Task: estimate the HISS result for a-InGaZnO (In:Ga:Zn = 2:2:1) with one O atom replaced by Cl (at an O site originally bonded to In at 2.21 Å, In at 2.23 Å, In at 2.29 Å, In at 2.44 Å, Fermi level at the conduction band minimum, against ½Cl2 and ½O2) (remark: a learned potential made the glass; not checked against measurements; one site in one model).
Answer: defect formation energy E^f[X^q] for q = +1 1.45 eV and defect formation energy E^f[X^q] for q = -1 2.15 eV

Task: estimate the r2SCAN result for an In atom (bonded to 5 O at 2.04 to 2.22 Å) in a-InGaZnO4 (cooling rate 270 K/ps) (defect-free, quenched sample 1) (remark: such values missed their lab check, which had only other elements; a learned potential made the glass).
Answer: indium-115 quadrupolar coupling C_Q -215 MHz and quadrupolar asymmetry parameter ηQ 0.30

Task: estimate the ωB97M-V//r2SCAN+rVV10 result for the reaction O-H* + HfCp(NMe2)3 → O-Hf(C5H5)(NMe2)2* + HNMe2 (HfCp(NMe2)3 = (cyclopentadienyl)tris(dimethylamido)hafnium) at a full inhibitor layer of butylamine (bound by BuNH2 + OH* → C4H10N* + H2O; 4.2 per nm²) on amorphous HfO2 with 6.7 OH per nm² (1.19 nm² cell) (remark: not checked against measurements; a spectator ligand has slipped on or left its metal; a surface atom is drawn up, over an unknown barrier; one patch of a glass that a learned potential made).
Answer: reaction energy to the adsorbed products, relative to the separated reactants 1.95 eV

Task: estimate the r2SCAN with HSE06 band edges result for an arsenic substitutional on silicon (As_{Si}) in sinoite (Si2ON2) (with the pure elements as reservoirs) (remark: not checked against measurements).
Answer: defect formation energy at mid-gap 6.06 eV and equilibrium charge state for a mid-gap Fermi level 1 e

Q: What does r2SCAN with semicore states give for a Ga atom (bonded to 4 O at 1.79 to 1.91 Å) (the higher in coupling of 2 such) in non-crystalline In–Ga–Zn oxide with [In]:[Ga]:[Zn] = 1:2:1 (defect-free, quenched sample 4) (remark: such values missed their lab check; a learned potential made the glass; the sign means little, as η is near 1)?
A: The ⁷¹Ga QCC (C_Q) is 16.3 MHz.

Q: What does scalar-relativistic ωB97M-V give for an isolated pair of neutral Ar and Zn atoms (lowest electronic state found, head-on collision, by centre-of-mass energy) (remark: not checked against measurements)?
A: The apsis of the collision at 1 eV is 2.317 Å, the apsis of the collision at 3 eV is 1.922 Å, the apsis of the collision at 10 eV is 1.546 Å, the apsis of the collision at 30 eV is 1.253 Å, the apsis of the collision at 100 eV is 0.949 Å and the apsis of the collision at 300 eV is 0.711 Å.

Task: estimate the r2SCAN result for an In atom (with a share of the trapped electrons; neighbours O at 2.18, 2.22, 2.24 and 2.34 Å; nearest metal Zn at 2.73 Å; 2.71 Å from the defect) at interstitial H (charge -1; as a hydroxyl; nearest metals Zn at 2.3 Å, Zn at 2.4 Å, In at 2.7 Å, In at 2.7 Å and In at 3.1 Å) in non-crystalline In–Ga–Zn oxide with [In]:[Ga]:[Zn] = 5:1:6 (remark: not checked against measurements; a learned potential made the glass; metals trap two of the electrons, and in HSE06 such forms are almost never as stable as charge +1; includes a lasting rearrangement of the glass; without the cell's charged background, about 0.2 eV higher per unit of positive charge; with the core hole its sign may differ).
Answer: In 1s binding energy shift in the initial-state approximation, relative to the In mean in the pristine film 0.43 eV and In 1s binding energy shift in the initial-state approximation, relative to the same atom without the defect 0.63 eV

Q: What does rev-vdW-DF2 give for a vacancy of Se beside a vacancy of Se across the layer in free-standing monolayer GeSe (puckered)?
A: The thermodynamically stable charge state with the Fermi level at mid-gap is 0.00 e.

Q: What does r2SCAN give for wurtzite Al0.67Sc0.33N with Gd on 4.17% of the cation sites (stress-free, one quasi-random Al30Sc16Gd2N48 cell)?
A: The open-circuit longitudinal sound velocity along the c axis is 8.30 km/s.

Q: What does HSE06 give for Ti atom adsorbed on the surface of a freestanding 1T-PtSe2 monolayer (remark: the same atoms are lower as another defect; such values missed their lab check)?
A: The (+1/0) level relative to the valence band maximum is 0.19 eV, the donor ionization energy (+1/0) is 1.79 eV, the vacuum-aligned ε(+1/0) is -5.94 eV, the acceptor ionization energy (0/-1) is 1.75 eV, the (0/-1) level's depth below the conduction band minimum is 0.23 eV and the vacuum-aligned ε(0/-1) is -4.38 eV.

Task: estimate the rev-vdW-DF2//r2SCAN+rVV10 result for the reaction MoO2Cl* + H2 → (MoO2Cl·H2)* (with its H-H bond parted) on amorphous MoO3 with 4.1 OH per nm² (a model of molybdenum's native oxide), carrying the product of O-H* + MoO2Cl2 → O-MoO2Cl* + HCl (1.46 nm² cell) (remark: not checked against measurements; one patch of a glass that a learned potential made; the path was followed in a higher electronic state; the precursor's own reaction is doubtful).
Answer: reaction energy to the adsorbed products, relative to the separated reactants -0.56 eV

Q: What does binary-encounter-Bethe (BEB) theory on Hartree-Fock orbitals with an ωB97M-V threshold give for gaseous SiI(NMe2)2 (name: bis(dimethylamido)iodosilicon) (remark: not checked against measurements)?
A: The peak electron-impact total ionization cross section (TICS) is 23.3 Å² and the electron energy at the peak of the ionisation cross section is 69 eV.

Q: What does r2SCAN+rVV10 give for the reaction Hf(NMe2)4 → Hf(NMe2)3* + NMe2* (dissociative adsorption) on pristine Ru(0001) surface (1.01 nm² cell) (remark: crowded by its periodic images)?
A: The zero-point energy correction to the activation energy from the adsorbed state is -0.03 eV and the ZPE contribution to the saddle-point energy relative to the separated reactants is -0.02 eV.

Task: estimate the r2SCAN result for oxygen interstitial defect in amorphous In-Ga-Zn oxide of metal composition In:Ga:Zn = 3:1:2 (at a site where it rests at charge 0 as a peroxide ion, with O bonded to In at 2.15 Å, In at 2.17 Å, and O bonded to Zn at 2.00 Å, In at 2.26 Å, Fermi level at the conduction band minimum, against ½O2) (remark: a learned potential made the glass; not checked against measurements, and a related check on crystals missed; a single hole may be bound too weakly; one site in one model).
Answer: defect formation energy E^f[X^q] for q = -1 0.32 eV

Task: estimate the RPBE on rescaled rev-vdW-DF2 geometries result for substitutional I at a site 2.2 Å below the Rh(111) surface (remark: the same calculation in rev-vdW-DF2 missed its lab check on pure metals).
Answer: formation energy of substitutional I on the Rh site relative to HI(g) − 1/2 H2(g) and Rh(s) 2.65 eV and segregation energy relative to the equivalent site 4.3 Å below the surface (negative if this site is favored) -0.16 eV

Q: What does r2SCAN on r2SCAN+rVV10 geometries give for one HF molecule in hydrogenated amorphous silicon (a-Si:H) containing 10% hydrogen (H12Si108 supercell) (at one cell's bottleneck, in a ring of 10 Si atoms, centred 2.02 Å from the nearest atom of the undisturbed glass, closest contact H to Si 2.22 Å) (remark: not checked against measurements; a learned potential made the glass; bonds of the glass change; for the intact gas, which may also react with the glass; another electronic state may be lower; one of the path's saddles is unconfirmed, so the barrier may be too low)?
A: The Ea for permeation (highest transition state on the easiest route through the glass vs. the free gas) is 2.49 eV and the diffusion activation energy ED (maximum along the most favourable pathway through the glass, measured from the most stable site) is 2.71 eV.

Task: estimate the scalar-relativistic r2SCAN result for an isolated Ti⁰–Bi⁰ atom pair (lowest electronic state found).
Answer: energy of the second-lowest electron configuration found relative to the lowest at r = 2.2 Å 0.22 eV and energy of the second-lowest electron configuration found relative to the lowest at r = 2.4 Å 0.19 eV

Task: estimate the r2SCAN+rVV10//rev-vdW-DF2 result for Ru–Cl bond scission of RuCl* to Ru* + Cl* over the Al termination of RuAl(100) (remark: the same calculation in rev-vdW-DF2 missed its lab check).
Answer: activation energy (Ea) relative to the adsorbed reactant state 0.62 eV

Task: estimate the r2SCAN ΔSCF on r2SCAN+rVV10 geometries result for a C atom (bonded to H and 2 C; C-C 1.39 to 1.46 Å) of intact adsorbed MgCp2 on Mo(110)-(2×1)-O (θ = 1/2, 3-fold hollow sites) (coverage 0.89 per nm²) (remark: its lab check passed, but had no case like this; partly dissociated, with a bond stretched by over 18%).
Answer: binding energy of the C 1s photoemission line (zero at the Fermi level, calibrated using one measured line) 283.95 eV

Q: What does RPBE//rev-vdW-DF2 give for adsorbed cyclo[CH(SiCl2)CHCHCHCH] on the Si-terminated IrSi(011) surface (axes b < a < c) (remark: the same calculation in rev-vdW-DF2 missed its lab check)?
A: The formation energy with HCl(g), SiH4(g), CH4(g) and H2(g) as reference species is 4.14 eV.

Q: What does r2SCAN-D4//ωB97X-D3(BJ) give for the abstraction reaction Ga(C2H5)3 + H → Ga(C2H4)(C2H5)2 + H2 in the gas phase (remark: the same calculation in ωB97M-V missed its lab check on activation energies)?
A: The activation enthalpy ΔH‡ at 298 K for the doublet pathway from isolated reactants is -16.7 kJ/mol.

Q: What does DD-PBE0 on HSE06 geometries give for a complex of a tin substitutional on silicon and a native oxygen interstitial (Sn_{Si}–O_{i}) in alpha-quartz SiO2 (P3221, No. 154) (charge +1, spin 1/2, about C1 symmetry, nucleus: Si with 4 O at 1.60 to 1.62 Å, 4.33 Å from the atom with the most spin) (remark: the isotropic part lacks core polarization)?
A: The A_iso(²⁹Si) is 0.82 MHz and the ²⁹Si anisotropic hyperfine parameter b (with A∥ = a + 2b) is -0.18 MHz.

Task: estimate the TASK result for P on Si's site with added H near the interface of HfO2/SiO2 on Si0.75Ge0.25(001) strained to Si (3.1 Å into the Si0.75Ge0.25 from interface 1, the upper (001) face of Si0.75Ge0.25 against SiO2) (remark: one site in one model; one charge is only metastable; the passivant doesn't stay bonded at the defect; its depth differs with its charge; the same calculation in HSE06 missed its lab check).
Answer: thermodynamic charge-state transition energy (+2/+1) from the valence band top of Si0.75Ge0.25 -0.07 eV and thermodynamic charge-state transition energy (+1/0) from the valence band top of Si0.75Ge0.25 -0.75 eV

Task: estimate the LAK on r2SCAN geometries result for an O atom (bonded to 1 In and 2 Ga; 3.64 Å from the defect) at interstitial H (charge +1; as a hydroxyl; nearest metals In at 2.7 Å, In at 2.7 Å, In at 2.7 Å, Ga at 3.0 Å and In at 3.3 Å) in amorphous indium gallium oxide with an atomic In:Ga ratio of 1:1 (remark: such values missed their lab check; a learned potential made the glass).
Answer: electric quadrupole coupling constant C_Q of the O-17 nucleus 5.12 MHz

Task: estimate the r2SCAN result for a Ti atom (bonded to 3 N at 2.08 to 2.09 Å and 2 O at 2.17 to 2.29 Å; 3.5 Å from the defect's centre; in the electrode's outer plane that the polarization points towards) at F on O's site (2.0 Å into the orthorhombic Hf0.5Zr0.5O2 from the electrode's outer plane that the polarization points towards) in a stack of TiN(111)/o-Hf0.5Zr0.5O2/TiN(111) heterostructure with extra O at an areal density of 5.6 nm⁻² (remark: one small model of the interface; the oxide has a head-to-head domain wall).
Answer: ground-state QTAIM charge of Ti 1.33 e

Q: What does scalar-relativistic PBE0 give for an isolated Se⁰–Hg⁰ atom pair (lowest electronic state found, head-on collision, by centre-of-mass energy) (remark: not checked against measurements)?
A: The apsis of the collision at 1 eV is 2.018 Å, the apsis of the collision at 3 eV is 1.879 Å, the apsis of the collision at 10 eV is 1.670 Å, the apsis of the collision at 30 eV is 1.441 Å, the apsis of the collision at 100 eV is 1.175 Å and the apsis of the collision at 300 eV is 0.941 Å.

Q: What does ωB97M-V//ωB97X-D3(BJ) give for the gas-phase release of a singly charged hydrogen cation from RhH(PF3)4⁺ to form Rh(PF3)4 (remark: not checked against measurements)?
A: The reaction energy for dissociation at 0 K is 8.41 eV.

Task: estimate the r2SCAN-D4//ωB97X-D3(BJ) result for the gas-phase dissociative electron attachment e⁻ + BCl2(OSiMe3) → BCl(OSiMe3) + Cl⁻ (remark: not checked against measurements).
Answer: reaction threshold energy from thermochemistry at 0 K 1.45 eV

Task: estimate the scalar-relativistic PBE0 result for an isolated Li⁰–W⁰ atom pair (lowest electronic state found, head-on collision, by centre-of-mass energy) (remark: not checked against measurements).
Answer: apsis of the collision at 300 eV 0.533 Å, apsis of the collision at 1000 eV 0.3486 Å and apsis of the collision at 3000 eV 0.219 Å

Q: What does PBEsol + Landauer transport give for the asymmetric 51.7° grain boundary (6 -8 5)/(2 0 -1) (Σ25) in fluorite NiSi2 (remark: the same calculation in r2SCAN missed its lab check on pure metals' clean boundaries)?
A: The resistance-area product is 2.59 fΩ m², the average reflection probability R for electrons incident from the (6 -8 5) grain is 61.5 %, the average reflection probability R for electrons incident from the (2 0 -1) grain is 59.2 % and the area-normalized Landauer conductance is 0.2331 ×10¹⁵ S/m².

Q: What does HSE06//r2SCAN+rVV10 give for a single Cu adatom on Si(100)-(2×1), with one Cl on each dimer atom (remark: the same calculation in r2SCAN+rVV10 missed its lab check on barriers; the adatom is metastable, as it's lower once it enters or rearranges the surface; may depend on the cell and k-mesh)?
A: The Ed (hopping, easiest direction) is 0.236 eV.

Task: estimate the r2SCAN with semicore states result for a Zn atom (bonded to 4 O at 1.92 to 2.13 Å) in amorphous In-Ga-Zn oxide (In:Ga:Zn = 2:1:1) (defect-free, quenched sample 6) (remark: such values missed their lab check; a learned potential made the glass; the sign means little, as η is near 1).
Answer: ⁶⁷Zn NMR quadrupolar coupling parameter C_Q 27.6 MHz